Relaxed structures from a DFT study of a Si vacancy near the interface of HfO2/SiO2 on Si(110)

They can include metastable forms and reference structures, such as a clean host or a free molecule. Learned potentials proposed many of the starting structures, and made any amorphous part.

A periodic cell (H4Hf34O130Si121, charge +2), relaxed in r2SCAN:
289
Lattice="10.8885 0 0 0 11.549 0 -0.6497 0.8591 35.8661" pbc="T T T"
Si 2.349 5.885 0.138
Si 7.972 6.041 0.191
Si 6.659 8.015 0.211
Si 2.493 9.903 0.214
Si 6.716 4 0.299
Si 1.133 7.948 0.288
Si 7.854 10.072 0.318
Si 2.532 2.174 0.44
Si 1.183 0.265 0.526
Si 6.453 0.413 0.506
Si 8.056 2.087 0.478
Si 1.052 3.977 0.503
Si 3.881 6.008 2.047
Si 5.247 7.961 2.132
Si 5.309 4.114 2.232
Si 9.289 6.026 2.187
Si 3.836 9.853 2.188
Si 3.887 2.23 2.347
Si 10.675 7.963 2.255
Si 9.272 9.9 2.257
Si 10.721 0.21 2.424
Si 5.13 0.255 2.381
Si 9.393 2.14 2.384
Si 10.641 4.103 2.411
Si 2.555 6.037 4.085
Si 7.937 6.058 4.095
Si 6.552 7.948 4.107
Si 6.569 0.26 4.234
Si 2.499 2.211 4.242
Si 7.936 2.173 4.221
Si 6.607 4.122 4.187
Si 1.155 7.944 4.174
Si 2.538 9.842 4.171
Si 7.925 9.868 4.197
Si 1.216 0.233 4.272
Si 1.174 4.142 4.261
Si 9.304 6.06 5.981
Si 10.69 0.238 6.124
Si 5.198 0.291 6.147
Si 9.351 2.182 6.119
Si 5.239 4.112 6.11
Si 10.655 4.155 6.149
Si 3.86 6.019 6.082
Si 5.253 7.921 6.071
Si 10.713 7.949 6.113
Si 3.925 9.867 6.099
Si 9.325 9.861 6.108
Si 3.805 2.246 6.193
Si 8.03 6.005 7.924
Si 6.596 0.24 8.048
Si 1.211 0.269 7.985
Si 7.969 2.186 8.035
Si 6.613 4.112 8.027
Si 6.62 7.909 7.987
Si 1.238 8.007 8.015
Si 7.958 9.841 8.039
Si 2.606 9.911 8.044
Si 2.37 2.32 8.127
Si 2.517 6.029 8.074
Si 0.88 4.311 8.217
Si 9.709 5.784 9.552
Si -0.145 11.639 9.847
Si -0.093 7.865 9.927
Si 5.289 7.897 9.926
Si 5.255 0.287 9.974
Si 9.197 1.8 9.996
Si 3.81 2.224 10
Si 5.3 4.056 9.984
Si 3.917 5.968 10.019
Si 9.328 9.745 9.957
Si 3.963 9.873 10.005
Si 8.261 5.845 11.454
Si 6.831 7.785 11.694
Si 2.241 2.286 11.805
Si 6.874 4.002 11.775
Si 1.347 7.974 11.83
Si 1.128 11.765 11.754
Si 8.055 9.786 11.939
Si 6.679 11.768 11.858
Si 2.672 6.063 12.047
Si 2.625 9.931 11.959
Si 8.162 2.073 12.056
Si 1.074 4.299 12.409
Si 10.056 5.663 12.906
Si 3.771 2.452 13.536
Si 5.408 4.143 13.526
Si 5.136 0.534 13.602
Si 5.54 7.994 13.639
Si 0.054 7.715 13.735
Si 4.232 9.939 13.743
Si -0.093 11.55 13.709
Si 4.172 6.08 13.846
Si 9.5 9.544 13.852
H 9.546 4.761 14.136
Si 9.285 1.734 14.183
Si -0.065 3.628 14.394
O 1.266 11.772 14.658
H 5.802 0.897 14.864
O 6.529 8.276 14.898
O 3.256 2.862 15.074
O 5.641 3.926 15.182
O 0.83 7.697 15.194
O 3.583 5.533 15.309
O 8.848 9.275 15.333
O 8.259 1.444 15.428
O 4.041 9.664 15.36
O 0.357 4.186 15.84
Si 4.122 4.055 15.858
Si 7.339 9.198 15.954
O 6.883 10.764 16.003
Si 1.288 11.466 16.246
O 0.474 10.074 16.375
Si 0.973 8.544 16.579
Si 7.623 0.523 16.655
Si 3.53 9.859 16.875
O 2.757 11.288 16.865
O 0.55 1.111 16.985
O 2.505 8.611 17.089
O 4.045 3.907 17.43
Si -0.122 4.454 17.364
O 9.413 5.335 17.378
O 7.184 8.495 17.366
O 6.54 1.355 17.534
O 8.805 11.565 17.628
O 0.057 7.95 17.731
O 10.407 3.078 18.103
O 1.071 5.219 18.115
O 4.567 9.896 18.105
Si 0.512 1.85 18.415
O 7.059 5.887 18.623
Si 8.643 5.75 18.727
O 1.959 2.272 19.004
Si 6.524 1.776 19.125
O 9.012 7.321 19.147
Hf 6.851 7.918 19.224
O 7.316 3.148 19.326
Si 10.518 7.967 19.279
Hf 3.676 3.691 19.379
Hf 9.131 11.084 19.522
O -0.064 0.914 19.628
O 5.013 2.035 19.745
Si 1.274 5.517 19.721
O 4.779 7.887 19.669
Si 4.248 9.469 19.672
O 2.861 5.562 19.912
O 7.74 9.591 19.901
O 7.276 0.588 19.977
O 10.41 9.418 19.979
O 9.01 4.974 20.098
O 0.596 6.956 20.078
O 2.751 9.799 20.121
O 0.592 4.319 20.549
O 5.045 4.758 20.498
Hf 7.012 4.521 20.741
O 5.266 10.103 20.75
O 6.721 6.702 21.009
Hf 1.622 1.437 21.096
O 3.011 2.94 21.141
Hf 4.485 6.617 21.439
O 9.052 11.271 21.54
Hf 6.928 10.759 21.649
O 3.19 12.014 21.8
Hf 4.594 2.095 22.023
Hf 10.093 4.66 21.974
O 3.089 7.949 22.012
O 0.735 11.183 22.006
O 6.404 3.032 22.057
O 9.552 7.42 22.101
Hf 2.5 9.978 22.153
Hf 10.008 9.412 22.259
O 8.068 5.009 22.544
O 7.808 9.194 22.613
O 5.656 11.991 22.64
O 9.459 2.87 22.716
O 1.029 2.144 22.839
O 3.408 5.559 22.813
Hf 7.738 7.111 22.831
O 0.529 5.533 23.031
O 0.958 8.768 22.963
O 5.612 7.391 23.101
Hf 10.148 0.867 23.252
Hf 1.79 6.969 23.48
O 3.759 2.881 23.738
Hf 7.582 2.895 23.766
O 3.791 10.002 23.763
O 8.228 0.953 23.872
O 9.803 10.478 23.907
O 5.984 4.669 24.452
Hf 4.02 4.83 24.562
Hf 4.897 8.48 24.637
O 6.298 10.114 24.626
Hf 4.971 11.661 24.6
O 6.05 1.862 24.794
Hf 1.908 2.291 24.763
O 8.345 6.721 24.76
O 3.346 7.113 24.841
O 0.183 1.148 25.024
O 3.128 0.758 25.266
O 2.083 4.274 25.288
O 0.695 6.813 25.373
Hf 8.281 10.527 25.424
O 7.962 3.505 25.657
Hf 7.157 5.436 26.026
O 5.869 7.073 26.004
O 9.726 9.214 26.019
Hf 9.803 7.334 26.134
O 8.863 12.032 26.489
O 4.526 9.236 26.609
Hf 6.44 2.335 26.747
O 3.89 5.417 26.663
O 5.279 11.805 26.651
Hf 1.745 5.679 26.826
O 1.592 2.043 26.894
O 7.375 9.811 27.078
Hf -0.114 12.068 27.062
O 4.39 2.567 27.169
O 8.578 6.137 27.341
Hf 3.251 0.789 27.421
O 6.228 4.271 27.405
O 1.736 10.838 27.383
Hf 4.465 7.338 27.474
O 0.136 4.659 27.573
O 2.454 7.553 27.618
Hf 5.742 10.201 27.942
O -0.111 7.396 27.992
Hf 1.117 9.042 28.264
Hf 4.392 4.174 28.418
O -0.436 1.749 28.505
O 6.773 1.671 28.546
O 2.453 4.559 28.49
O -0.515 10.453 28.463
Hf 1.031 3.043 28.705
Hf 9.766 5.665 28.986
O 4.902 6.051 29.038
O 5.36 8.498 28.956
O 4.293 11.432 29.025
O 2.632 1.833 29.263
O 7.997 11.3 29.626
O 8.239 4.629 29.742
Si 9.457 10.623 29.798
Si 7.283 1.167 29.98
O 0.181 4.329 30.143
O 1.719 8.987 30.082
O 9.114 9.139 30.233
O 4.679 3.287 30.307
Hf 4.094 1.137 30.592
O 8.328 2.192 30.636
Hf 5.343 7.208 30.647
O 9.747 6.74 30.655
O 6.017 0.91 30.945
O -0.535 11.434 30.871
Si 8.152 3.743 31.081
O 7.209 7.489 31.087
Si 8.764 7.895 31.174
O 3.975 8.396 31.383
Si 2.381 8.484 31.487
O 0.399 2.288 31.638
Si 0.03 3.876 31.708
Si 5.171 4.042 31.703
O 4.794 5.585 31.721
O 6.767 3.895 31.896
O 1.777 7.027 31.877
Si -0.268 0.871 32.104
O 9.371 4.072 32.126
O 3.241 11.774 32.111
O 1.071 4.648 32.679
O 9.027 8.408 32.694
O 1.974 9.484 32.686
O 4.385 3.093 32.795
O 9.235 1.109 32.906
Si 1.262 6.198 33.148
Si 2.234 11.017 33.117
O 0.796 11.749 33.11
O -0.193 6.657 33.665
Si 9.559 7.724 34.029
Si 4.3 3.075 34.414
Si 8.916 1.187 34.47
O 2.248 6.423 34.452
O 2.716 10.969 34.687
O 8.362 6.935 34.79
O 8.079 2.522 34.883
O 2.759 3.097 34.907
O 5.058 4.43 34.923
H 5.097 8.87 34.895
O 8.152 11.363 34.903
O 4.974 1.713 35
O 10.197 8.867 34.99
O -0.562 1.336 35.214
H -0.564 4.656 35.25

A periodic cell (H4Hf34O130Si121, charge +2), relaxed in r2SCAN:
289
Lattice="10.8885 0 0 0 11.549 0 -0.6497 0.8591 35.8661" pbc="T T T"
Si 2.376 5.876 0.123
Si 7.997 6.027 0.201
Si 6.687 8.002 0.212
Si 2.518 9.89 0.211
Si 6.741 3.985 0.301
Si 1.156 7.937 0.284
Si 7.88 10.059 0.308
Si 2.557 2.161 0.435
Si 1.209 0.251 0.524
Si 6.477 0.399 0.495
Si 8.08 2.071 0.476
Si 1.077 3.965 0.476
Si 3.907 5.995 2.035
Si 5.275 7.947 2.133
Si 5.332 4.098 2.232
Si 9.313 6.011 2.198
Si 3.861 9.837 2.185
Si 9.301 9.888 2.248
Si 3.911 2.213 2.344
Si 10.701 7.949 2.253
Si 5.155 0.24 2.37
Si 10.752 0.194 2.426
Si 9.424 2.124 2.377
Si 10.669 4.088 2.382
Si 2.584 6.019 4.067
Si 7.959 6.043 4.11
Si 6.585 7.939 4.108
Si 6.595 0.247 4.222
Si 2.525 2.194 4.238
Si 7.965 2.158 4.212
Si 1.199 4.124 4.226
Si 6.634 4.104 4.186
Si 1.18 7.924 4.171
Si 2.567 9.822 4.171
Si 7.955 9.857 4.188
Si 1.244 0.214 4.278
Si 9.32 6.035 6.003
Si 10.71 0.223 6.128
Si 5.218 0.283 6.13
Si 9.375 2.166 6.116
Si 5.269 4.091 6.107
Si 10.69 4.138 6.104
Si 3.908 6.008 6.051
Si 5.301 7.899 6.079
Si 10.733 7.921 6.107
Si 3.961 9.847 6.098
Si 9.348 9.838 6.104
Si 3.819 2.237 6.2
Si 6.602 0.2 8.039
Si 1.218 0.281 8.001
Si 7.99 2.151 8.034
Si 6.637 4.078 8.033
Si 8.093 5.935 7.992
Si 2.573 6.025 8.018
Si 6.665 7.847 8.014
Si 1.266 7.99 7.999
Si 7.966 9.806 8.026
Si 2.592 9.91 8.009
Si 2.395 2.337 8.147
Si 0.917 4.35 8.156
Si 9.958 5.634 9.442
Si 5.221 0.24 9.941
Si -0.067 7.804 9.907
Si 5.202 7.869 9.879
Si 9.348 9.668 9.92
Si -0.134 11.583 9.863
Si 9.131 1.662 10.02
Si 3.849 2.223 10.025
Si 5.385 4.058 10.021
Si 3.88 5.902 10.028
Si 3.885 9.858 9.996
Si 9.387 4.896 11.572
Si 2.281 2.235 11.833
Si 7.083 3.993 11.763
Si 6.49 8.141 11.772
Si 6.628 11.644 11.807
Si 1.125 11.726 11.786
Si 1.254 7.872 11.866
Si 8.122 9.762 11.929
Si 2.458 5.888 11.977
Si 2.54 9.838 11.957
Si 8.09 1.915 12.076
Si 0.796 4.053 12.287
Si 3.883 2.421 13.501
Si 5.542 4.167 13.505
Si 5.164 0.465 13.576
Si 9.403 5.955 13.652
Si 5.355 7.975 13.731
Si -0.121 11.69 13.747
Si 4.055 5.964 13.76
Si -0.027 7.783 13.802
Si 4.084 9.969 13.778
Si 9.499 9.658 13.894
Si 9.228 1.86 14.21
H 8.03 6.236 14.161
Si 10.477 3.96 14.346
O 1.255 11.812 14.687
H 5.889 0.814 14.803
O 3.399 2.799 15.048
O 6.338 8.288 14.981
O 5.721 3.98 15.166
O 0.866 7.793 15.201
O 3.566 5.451 15.26
O 8.729 9.274 15.29
O 8.218 1.438 15.439
O 3.894 9.735 15.389
Si 4.194 4.022 15.842
O 0.301 4.14 15.807
Si 7.25 9.202 15.973
O 6.815 10.768 16.057
Si 1.244 11.518 16.278
O 0.428 10.125 16.404
Si 0.944 8.599 16.607
Si 7.592 0.528 16.671
Si 3.467 9.918 16.938
O 2.696 11.345 16.946
O 0.485 1.155 16.999
O 2.455 8.667 17.179
Si -0.135 4.465 17.325
O 4.102 3.893 17.415
O 9.405 5.364 17.369
O 7.169 8.483 17.381
O 6.515 1.369 17.549
O 8.776 11.563 17.635
O -0.006 7.978 17.716
O 10.381 3.126 18.132
O 1.066 5.23 18.076
O 4.553 9.936 18.123
Si 0.478 1.893 18.429
O 7.052 5.887 18.636
Si 8.637 5.754 18.727
O 1.941 2.296 18.998
Si 6.514 1.784 19.138
O 8.997 7.325 19.167
Hf 6.85 7.921 19.243
O 7.308 3.154 19.335
Si 10.498 7.981 19.277
Hf 3.671 3.703 19.365
Hf 9.121 11.097 19.528
O -0.085 0.946 19.642
Si 1.268 5.53 19.683
O 4.775 7.904 19.672
Si 4.247 9.486 19.689
O 5.003 2.042 19.756
O 2.857 5.57 19.875
O 7.731 9.601 19.912
O 7.268 0.597 19.99
O 0.601 6.972 20.047
O 10.4 9.431 19.982
O 9.004 4.977 20.098
O 2.749 9.816 20.132
O 0.591 4.344 20.532
O 5.036 4.767 20.497
Hf 7.006 4.532 20.742
O 5.262 10.111 20.772
O 6.713 6.709 21.018
Hf 1.619 1.452 21.092
O 3.005 2.955 21.131
Hf 4.483 6.628 21.441
O 9.047 11.278 21.548
Hf 6.927 10.77 21.665
O 3.184 12.029 21.807
Hf 4.588 2.11 22.016
Hf 10.095 4.662 21.963
O 3.087 7.96 22.015
O 0.731 11.195 22.007
O 6.398 3.047 22.061
O 9.55 7.43 22.098
Hf 2.493 9.992 22.16
Hf 10.005 9.422 22.262
O 8.07 5.017 22.543
O 7.811 9.201 22.627
O 5.651 12.01 22.642
O 9.453 2.874 22.711
O 1.024 2.162 22.832
O 3.403 5.567 22.806
Hf 7.74 7.115 22.837
O 0.523 5.541 23.027
O 0.954 8.776 22.965
O 5.61 7.397 23.104
Hf 10.146 0.878 23.248
Hf 1.786 6.975 23.478
O 3.757 2.896 23.735
Hf 7.58 2.903 23.765
O 3.785 10.012 23.768
O 8.222 0.957 23.868
O 9.807 10.49 23.911
O 5.986 4.678 24.454
Hf 4.021 4.843 24.558
Hf 4.893 8.49 24.635
O 6.293 10.126 24.621
Hf 4.965 11.675 24.595
O 6.051 1.871 24.801
Hf 1.907 2.305 24.757
O 8.348 6.721 24.763
O 3.346 7.116 24.839
O 0.182 1.164 25.02
O 3.125 0.773 25.261
O 2.085 4.287 25.284
O 0.696 6.822 25.372
Hf 8.278 10.538 25.419
O 7.965 3.512 25.657
Hf 7.159 5.441 26.029
O 5.873 7.082 26.003
O 9.714 9.217 26.015
Hf 9.803 7.339 26.135
O 8.866 12.041 26.483
O 4.523 9.241 26.606
O 5.267 11.809 26.646
O 3.896 5.422 26.662
Hf 6.448 2.339 26.75
Hf 1.749 5.688 26.823
O 1.595 2.055 26.891
O 7.372 9.834 27.079
Hf -0.112 12.079 27.057
O 4.399 2.572 27.176
O 8.579 6.145 27.345
Hf 3.251 0.8 27.417
O 6.237 4.273 27.413
O 1.739 10.847 27.376
Hf 4.469 7.344 27.472
O 0.139 4.67 27.571
O 2.457 7.559 27.614
Hf 5.735 10.212 27.937
O -0.11 7.408 27.994
Hf 1.124 9.051 28.26
Hf 4.395 4.182 28.417
O 6.79 1.643 28.537
O -0.433 1.758 28.501
O 2.456 4.569 28.488
O -0.508 10.462 28.458
Hf 1.036 3.051 28.7
Hf 9.772 5.673 28.986
O 4.908 6.059 29.037
O 5.36 8.507 28.953
O 4.292 11.44 29.024
O 2.637 1.844 29.263
O 8.248 4.633 29.742
O 8.019 11.294 29.657
Si 9.485 10.63 29.807
Si 7.297 1.162 29.981
O 0.188 4.335 30.139
O 1.737 8.999 30.074
O 4.693 3.296 30.304
O 9.173 9.144 30.255
Hf 4.103 1.146 30.589
O 8.337 2.195 30.633
Hf 5.355 7.218 30.642
O 9.756 6.735 30.665
O 6.025 0.914 30.941
O -0.493 11.446 30.865
Si 8.165 3.745 31.08
O 7.223 7.514 31.065
Si 8.781 7.9 31.178
O 3.991 8.406 31.384
Si 2.396 8.493 31.479
O 0.423 2.297 31.638
Si 0.044 3.883 31.704
Si 5.188 4.049 31.7
O 4.814 5.593 31.719
O 6.782 3.899 31.899
O 1.794 7.034 31.863
Si -0.239 0.878 32.104
O 9.386 4.072 32.126
O 3.261 11.776 32.11
O 1.09 4.655 32.67
O 9.021 8.396 32.708
O 1.982 9.49 32.679
O 4.402 3.097 32.79
O 9.261 1.109 32.903
Si 1.285 6.204 33.135
Si 2.255 11.019 33.116
O 0.822 11.761 33.117
O -0.168 6.663 33.659
Si 9.576 7.717 34.034
Si 4.325 3.067 34.409
O 2.275 6.427 34.436
Si 8.938 1.177 34.466
O 2.741 10.958 34.685
O 8.398 6.915 34.81
O 8.101 2.512 34.879
O 2.785 3.082 34.904
O 5.082 4.42 34.926
H 5.117 8.854 34.901
O 8.172 11.352 34.89
O 5.003 1.703 34.988
O 10.215 8.864 34.992
O -0.547 1.319 35.223
H -0.522 4.638 35.211

A periodic cell (H4Hf34O130Si121, charge +1, net moment 1 μB), relaxed in r2SCAN:
289
Lattice="10.8885 0 0 0 11.549 0 -0.6497 0.8591 35.8661" pbc="T T T"
Si 2.357 5.859 0.173
Si 2.505 9.875 0.244
Si 6.725 3.971 0.349
Si 7.986 6.008 0.27
Si 1.138 7.92 0.323
Si 6.673 7.981 0.257
Si 7.863 10.045 0.343
Si 6.457 0.387 0.526
Si 2.546 2.149 0.473
Si 8.064 2.056 0.516
Si 1.061 3.95 0.546
Si 1.194 0.237 0.559
Si 3.885 5.968 2.087
Si 5.26 7.917 2.177
Si 3.844 9.811 2.225
Si 5.318 4.077 2.279
Si 9.295 5.987 2.279
Si 10.682 7.926 2.298
Si 9.278 9.863 2.286
Si 5.136 0.217 2.405
Si 9.399 2.103 2.421
Si 3.891 2.193 2.387
Si 10.727 0.173 2.455
Si 10.653 4.064 2.461
Si 2.554 5.989 4.124
Si 6.617 4.078 4.238
Si 7.954 6.012 4.214
Si 1.153 7.896 4.224
Si 6.563 7.902 4.159
Si 2.534 9.797 4.208
Si 7.936 9.822 4.232
Si 1.214 0.19 4.308
Si 6.576 0.209 4.261
Si 7.943 2.126 4.259
Si 2.503 2.167 4.285
Si 1.168 4.096 4.324
Si 5.242 4.057 6.149
Si 3.868 5.965 6.112
Si 9.312 6.01 6.148
Si 5.239 7.878 6.1
Si 3.907 9.815 6.142
Si 5.205 0.226 6.173
Si 10.69 0.187 6.164
Si 9.351 2.131 6.162
Si 3.817 2.18 6.233
Si 10.662 4.101 6.23
Si 10.718 7.899 6.176
Si 9.326 9.807 6.151
Si 1.198 0.212 8.031
Si 6.59 7.858 8.023
Si 7.952 2.124 8.064
Si 6.604 4.056 8.083
Si 2.536 5.972 8.1
Si 7.971 5.96 8.061
Si 1.233 7.926 8.079
Si 2.58 9.849 8.091
Si 7.968 9.759 8.086
Si 6.603 11.712 8.075
Si 2.392 2.25 8.172
Si 0.925 4.226 8.281
Si -0.172 11.511 9.88
Si 9.144 1.665 10.021
Si 3.832 2.173 10.035
Si 5.278 4.03 10.016
Si -0.022 7.677 10.042
Si 5.269 7.882 9.958
Si 9.35 9.566 10.001
Si 5.24 11.78 9.983
Si 3.907 5.952 10.058
Si 3.923 9.833 10.057
Si 10.411 5.287 10.277
Si 8.35 5.806 11.553
Si 6.866 7.736 11.669
Si 2.234 2.307 11.788
Si 6.88 4.003 11.764
Si 6.684 11.717 11.833
Si 1.122 11.778 11.768
Si 1.333 7.942 11.937
Si 8.125 2.059 12.05
Si 8.069 9.752 11.965
Si 2.584 9.92 12.024
Si 0.928 4.29 12.097
Si 2.617 6.008 12.064
Si 3.76 2.435 13.528
Si 5.417 4.115 13.516
Si 5.142 0.529 13.585
Si 5.553 7.977 13.61
Si 9.273 5.993 13.718
Si 4.245 9.932 13.734
Si -0.119 11.721 13.718
Si 4.169 6.046 13.836
Si -0.048 7.768 13.797
Si 9.534 9.684 13.882
Si 9.266 1.916 14.168
Si 10.461 4.043 14.175
O 1.264 11.888 14.65
H 8.153 6.263 14.663
H 5.844 0.916 14.819
O 6.521 8.339 14.873
O 3.277 2.843 15.081
O 5.667 3.901 15.173
O 0.838 7.732 15.21
O 3.615 5.516 15.323
O 8.844 9.366 15.35
O 8.263 1.52 15.427
O 4.058 9.637 15.354
O 0.291 4.263 15.659
Si 4.151 4.033 15.847
Si 7.329 9.258 15.93
O 6.867 10.821 16.015
Si 1.318 11.519 16.215
O 0.51 10.124 16.326
Si 7.624 0.589 16.63
Si 0.983 8.595 16.567
O 2.798 11.327 16.812
Si 3.542 9.885 16.855
O 0.565 1.1 17.025
O 2.503 8.658 17.119
Si -0.113 4.506 17.201
O 9.415 5.385 17.336
O 7.165 8.534 17.341
O 4.084 3.891 17.426
O 6.533 1.403 17.527
O 8.793 11.625 17.627
O 0.033 8.037 17.715
O 10.436 3.142 17.991
O 1.069 5.254 18.012
O 4.571 9.932 18.1
Si 0.503 1.917 18.396
O 7.064 5.911 18.611
Si 8.653 5.774 18.691
O 1.956 2.318 19.002
Si 6.522 1.807 19.113
O 9.003 7.352 19.127
Hf 6.857 7.949 19.184
O 7.315 3.177 19.326
Si 10.507 8.007 19.256
Hf 3.67 3.718 19.355
Hf 9.132 11.136 19.504
O -0.097 1.017 19.636
Si 1.256 5.532 19.624
O 4.78 7.913 19.658
Si 4.242 9.493 19.655
O 5.015 2.06 19.752
O 2.843 5.575 19.845
O 7.732 9.628 19.882
O 7.275 0.621 19.97
O 0.584 6.967 20.021
O 10.4 9.451 19.979
O 9.008 5.005 20.073
O 2.744 9.818 20.109
O 0.582 4.341 20.478
O 5.038 4.795 20.488
Hf 7.01 4.56 20.72
O 5.246 10.129 20.748
O 6.72 6.735 20.999
Hf 1.617 1.484 21.08
O 3.011 2.973 21.139
Hf 4.496 6.65 21.421
O 9.046 11.302 21.534
Hf 6.923 10.777 21.619
O 3.184 12.044 21.785
Hf 10.102 4.67 21.924
Hf 4.598 2.116 21.996
O 3.091 7.974 22.004
O 0.732 11.215 21.991
O 6.399 3.071 22.051
O 9.554 7.457 22.086
Hf 2.497 10.009 22.132
Hf 10.004 9.444 22.239
O 8.082 5.038 22.522
O 7.803 9.222 22.601
O 5.662 12.016 22.629
O 9.452 2.887 22.686
O 1.023 2.178 22.832
O 3.409 5.584 22.793
Hf 7.743 7.136 22.811
O 0.957 8.795 22.945
O 0.53 5.556 22.985
O 5.612 7.413 23.093
Hf 10.144 0.891 23.236
Hf 1.787 6.991 23.451
O 3.759 2.899 23.73
Hf 7.583 2.92 23.749
O 3.79 10.028 23.75
O 8.233 0.985 23.88
O 9.799 10.502 23.898
O 5.981 4.695 24.439
Hf 4.015 4.845 24.537
Hf 4.886 8.501 24.62
O 6.292 10.134 24.625
Hf 4.973 11.685 24.583
O 6.049 1.887 24.79
Hf 1.908 2.305 24.75
O 8.338 6.745 24.751
O 3.336 7.133 24.828
O 0.184 1.162 25.015
O 3.13 0.774 25.26
O 2.078 4.288 25.272
O 0.684 6.818 25.358
Hf 8.28 10.544 25.411
O 7.96 3.529 25.645
Hf 7.151 5.457 26.012
O 5.862 7.093 25.996
O 9.727 9.232 26.011
Hf 9.799 7.35 26.123
O 8.864 12.04 26.486
O 4.513 9.25 26.598
O 5.277 11.819 26.642
Hf 6.445 2.353 26.74
O 3.886 5.427 26.65
Hf 1.742 5.687 26.807
O 1.594 2.056 26.889
O 7.372 9.824 27.069
Hf -0.113 12.076 27.054
O 4.394 2.574 27.179
O 8.575 6.15 27.332
Hf 3.25 0.802 27.413
O 6.224 4.288 27.396
O 1.73 10.847 27.381
Hf 4.456 7.349 27.46
O 0.134 4.674 27.57
O 2.444 7.56 27.607
Hf 5.734 10.212 27.923
O -0.125 7.416 27.989
Hf 1.11 9.05 28.265
Hf 4.391 4.186 28.416
O 6.794 1.679 28.535
O -0.437 1.76 28.494
O 2.452 4.565 28.477
O 10.371 10.459 28.474
Hf 1.029 3.053 28.7
O 5.347 8.511 28.945
Hf 9.761 5.678 28.98
O 4.895 6.065 29.029
O 4.29 11.442 29.018
O 2.624 1.838 29.264
O 8.007 11.306 29.638
O 8.24 4.632 29.734
Si 9.471 10.638 29.82
Si 7.289 1.174 29.973
O 0.182 4.34 30.14
O 1.712 8.978 30.083
O 4.666 3.297 30.314
O 9.148 9.167 30.306
Hf 4.088 1.142 30.591
O 8.329 2.198 30.642
Hf 5.337 7.221 30.638
O 9.738 6.748 30.653
O 6.015 0.921 30.929
O -0.518 11.467 30.874
Si 8.153 3.751 31.078
O 7.205 7.512 31.061
Si 8.763 7.898 31.199
O 3.969 8.402 31.379
Si 2.375 8.488 31.494
O 0.398 2.304 31.646
Si 0.031 3.892 31.708
Si 5.168 4.051 31.711
O 4.797 5.596 31.714
O 6.766 3.905 31.889
O 1.775 7.037 31.904
Si -0.261 0.887 32.122
O 9.371 4.089 32.121
O 3.254 11.781 32.123
O 1.08 4.653 32.677
O 8.986 8.353 32.742
O 1.971 9.5 32.681
O 4.394 3.109 32.817
O 9.243 1.109 32.931
Si 2.244 11.025 33.133
O 0.813 11.769 33.118
Si 1.265 6.196 33.172
O -0.198 6.633 33.68
Si 9.556 7.691 34.075
Si 4.315 3.07 34.441
Si 8.927 1.165 34.501
O 2.247 6.411 34.475
O 2.716 10.953 34.703
O 8.095 2.501 34.919
O 2.774 3.083 34.936
O 8.39 6.899 34.875
H 5.116 8.812 34.936
O 8.156 11.341 34.92
O 4.992 1.701 35.01
O 5.075 4.419 34.957
O 10.213 8.845 35.01
O -0.547 1.295 35.238
H -0.552 4.631 35.289
